First-principles data

BEEF-vdW run on Cs (cesium) (Im-3m) (remark: from a calculation that gave no moduli) finished: elastic stiffness constant C11 = 2.2 GPa, elastic stiffness constant C12 = 1.9 GPa, elastic stiffness constant C13 = 1.9 GPa, elastic stiffness constant C33 = 2.2 GPa, elastic stiffness constant C44 = 1.4 GPa, elastic stiffness constant C66 = 1.4 GPa; vs measured: C11 2.47 GPa (bcc, single crystal, 78 K), C12 2.06 GPa (cubic, single crystal, 78 K), C44 1.48 GPa (bcc, single crystal, 78 K)
PBEsol run on LaAuSb2 (P4/nmm) finished: elastic stiffness constant C11 = 123 GPa, elastic stiffness constant C12 = 53.0 GPa, elastic stiffness constant C13 = 58.5 GPa, elastic stiffness constant C33 = 92.1 GPa, elastic stiffness constant C66 = 44.7 GPa
PBE run on Rb (Im-3m) (remark: from a calculation that gave no moduli) finished: elastic stiffness constant C11 = 3.1 GPa, elastic stiffness constant C12 = 2.6 GPa, elastic stiffness constant C13 = 2.6 GPa, elastic stiffness constant C33 = 3.1 GPa, elastic stiffness constant C44 = 2.0 GPa, elastic stiffness constant C66 = 2.0 GPa; vs measured: C11 2.96 GPa (cubic, single crystal, 170 K), C12 2.44 GPa (single crystal, 298 K), C44 1.71 GPa (cubic, single crystal, 170 K)